DFT results

When interstitial B at the Σ5 (310)[001] symmetric tilt grain boundary in CsCl-type NiAl (0.52 nm² of boundary per B atom, tensile test along the boundary normal at T = 0 K, in-plane lattice constants held fixed, 112-site bicrystal, shortest in-plane dimension 5.7 Å, boundary separation 13 Å) is calculated with r²SCAN (remark: not checked against measurements), the segregation-induced change in ideal GB tensile strength relative to the clean GB is 10.4 %.